Calculated properties

GaAs (gallium arsenide), iron in an interstitial position, charge +1, spin 3/2, about C3v symmetry, nucleus: As with 4 Ga at 2.47 to 2.49 Å and 1 Fe at 2.88 Å, 2.88 Å from the atom with the most spin, mean of 3 alike / r2SCAN on HSE06 geometries (remark: the isotropic part lacks core polarization; in a test radical the isotropic part was over 25% off the all-electron value) / isotropic hyperfine coupling to arsenic-75: 24.2 MHz / b(⁷⁵As) (anisotropic hf term, A∥ = a + 2b): -2.01 MHz